According to GGA-PBE, GaIn2PAs2 [Imm2, #44] (remark: without LO-TO splitting) has a highest phonon wavenumber at q = 0 (without LO–TO splitting) of 303 cm-1.

According to GGA-PBEsol, SnHf3O8 [Pm-3m, #221] has a ΔE_f of -3.04 eV atom⁻¹.